DFT results

Ni2AuSn2Sb2 [R-3m]
functional: OFR2
density of states within about 0.2 eV of the Fermi energy: 0.506 states/eV per atom

Fe3Ir [Pmmn], (100) surface, 4.0 Å film
functional: PBEsol
density of states within about 0.2 eV of the Fermi energy: 1.741 states/eV per atom
spin polarization near E$_F$: -14.17 %
maximum local spin moment: 2.529 μ_B

Sc$_3$NiZn$_2$ intermetallic [Cmmm], (010) face, 6.9 Å thin film
functional: HSE06
density of states within about 0.2 eV of the Fermi energy: 0.896 states/eV per atom

L12 Ni$_3$Fe (311) surface, 5.3 Å thin film
functional: optPBE-vdW
density of states within about 0.2 eV of the Fermi energy: 1.137 states/eV per atom
spin polarization near E$_F$: -67.78 %
maximum local spin moment: 2.990 μ_B

Y$_5$Ag intermetallic [P4/mmm], (110) face, 10.0 Å thin film
functional: HISS
density of states within about 0.2 eV of the Fermi energy: 1.406 states/eV per atom

gold tin antimonide (Au$_2$SnSb) [R3m], (11$\bar{2}$0) face, 10.3 Å thin film
functional: PBEsol
remark: doubtful
density of states within about 0.2 eV of the Fermi energy: 0.390 states/eV per atom

TiNbAu intermetallic [P4/nmm], (100) face, 8.3 Å thin film
functional: PBEsol
density of states within about 0.2 eV of the Fermi energy: 0.960 states/eV per atom

Nb$_5$Al$_3$ intermetallic, (101)-oriented film, ~11 Å thick
functional: HSE06
density of states within about 0.2 eV of the Fermi energy: 0.605 states/eV per atom

YScIrZn intermetallic, (110)-oriented film, approx. thickness 10 Å, Hf instead of the outermost Sc
functional: optB88-vdW
density of states within about 0.2 eV of the Fermi energy: 0.697 states/eV per atom

PdIn$_2$ intermetallic [Fddd], (010) face, 9.8 Å thin film
functional: r²SCAN+SOC
density of states within about 0.2 eV of the Fermi energy: 0.355 states/eV per atom

NbPd$_3$Zn$_2$ intermetallic [P4/mmm]
functional: HSEsol
density of states within about 0.2 eV of the Fermi energy: 0.302 states/eV per atom

2H-NbTe$_2$ [P6$_3$/mmc], isolated sheet, N = 3 layers
functional: LDA (VWN)
density of states within about 0.2 eV of the Fermi energy: 1.017 states/eV per atom